chalcopyrite zinc silicon arsenide in I-42d
functional: r2SCAN+rVV10
crystal density: 4.75 g/cc
decomposition energy (negative if stable): -112 meV/atom
E_coh: 3.42 eV per atom
experiment: density 4.7 g/cm³ (chalcopyrite)

LiSbP2Se6 in P2_1
functional: r2SCAN+rVV10
crystal density: 4.43 g/cc
decomposition energy (negative if stable): 34 meV/atom
E_coh: 3.14 eV per atom

K6SrO4 in P-43m
functional: r²SCAN
crystal density: 2.45 g/cc
decomposition energy (negative if stable): 99 meV/atom
E_coh: 3.06 eV per atom

MgIr2Al in P4/mmm
functional: r²SCAN
crystal density: 12.91 g/cc
decomposition energy (negative if stable): 2 meV/atom
E_coh: 5.66 eV per atom
density of states at the Fermi energy: 0.23 per eV per atom

CaPtH2 in P4/mmm
functional: GGA-PBEsol
crystal density: 8.40 g/cc
density of states at the Fermi energy: 0.23 per eV per atom

AlSiS4 in C2/m
functional: r²SCAN
crystal density: 2.28 g/cc
decomposition energy (negative if stable): 83 meV/atom
E_coh: 4.16 eV per atom

half-Heusler MgNiSb in F-43m
functional: r²SCAN
crystal density: 6.19 g/cc
E_coh: 3.41 eV per atom
density of states at the Fermi energy: 0.476 per eV per atom

La2Sc4Al5 in I4/mmm
functional: r²SCAN
crystal density: 3.96 g/cc
decomposition energy (negative if stable): 46 meV/atom
E_coh: 4.21 eV per atom
density of states at the Fermi energy: 0.55 per eV per atom

zinc phosphorus triselenide in R-3
functional: rev-vdW-DF2
crystal density: 4.84 g/cc
decomposition energy (negative if stable): 13 meV/atom

Ti4RhAg in P4/mmm
functional: r²SCAN
crystal density: 6.85 g/cc
decomposition energy (negative if stable): 13 meV/atom
E_coh: 4.85 eV per atom
density of states at the Fermi energy: 0.54 per eV per atom

ordered Hf0.5Zr0.5B in Amm2
functional: r²SCAN
crystal density: 9.13 g/cc
E_coh: 6.86 eV per atom
density of states at the Fermi energy: 0.55 per eV per atom

InZrN2 in R-3m
functional: GGA-PBE
crystal density: 7.07 g/cc
decomposition energy (negative if stable): 372 meV/atom
E_coh: 5.29 eV per atom
density of states at the Fermi energy: 0.43 per eV per atom

LiTiNS in P4/nmm, spin-unpolarized
functional: r²SCAN
crystal density: 2.66 g/cc
E_coh: 5.05 eV per atom

EuSnBr4 in R-3m
functional: r2SCAN+rVV10
crystal density: 4.73 g/cc
decomposition energy (negative if stable): 60 meV/atom
E_coh: 3.49 eV per atom
density of states at the Fermi energy: 0.17 per eV per atom

ZnBeSi4O10 in P2
functional: r²SCAN
crystal density: 2.78 g/cc
E_coh: 6.10 eV per atom

K4AgCl5 in I4
functional: r2SCAN+rVV10
crystal density: 2.60 g/cc
decomposition energy (negative if stable): 28 meV/atom

LiSrPd in P4/nmm
functional: r²SCAN
crystal density: 4.70 g/cc
decomposition energy (negative if stable): -3 meV/atom
E_coh: 2.92 eV per atom
density of states at the Fermi energy: 0.39 per eV per atom

RbZnH3 in R3m
functional: r²SCAN
crystal density: 2.93 g/cc
E_coh: 1.98 eV per atom

TlGe3AsSe5 in P1
functional: r2SCAN+rVV10
crystal density: 5.55 g/cc
decomposition energy (negative if stable): 44 meV/atom
E_coh: 3.38 eV per atom

sodium dithiophosphate in P2_1/c
functional: r²SCAN
crystal density: 2.26 g/cc
decomposition energy (negative if stable): 6 meV/atom
E_coh: 4.01 eV per atom

LiNi2Be in Fm-3m
functional: GGA-PBEsol
crystal density: 5.98 g/cc
density of states at the Fermi energy: 0.33 per eV per atom

Cs2SnGeBr6 in Cm
functional: r2SCAN+rVV10
crystal density: 4.22 g/cc
decomposition energy (negative if stable): 21 meV/atom
E_coh: 3.09 eV per atom

AgI in Cmcm
functional: r²SCAN
crystal density: 6.49 g/cc
decomposition energy (negative if stable): 36 meV/atom
E_coh: 2.34 eV per atom
experiment: AgI (phase not stated): cohesive energy 108.3 kcal/mol (experimental atomization energy per formula unit); AgI (β, wurtzite, P63mc): density 5.67 g/cm³

InTi4N3 in P-6m2
functional: r²SCAN
crystal density: 6.09 g/cc
decomposition energy (negative if stable): 34 meV/atom
E_coh: 5.99 eV per atom
density of states at the Fermi energy: 0.18 per eV per atom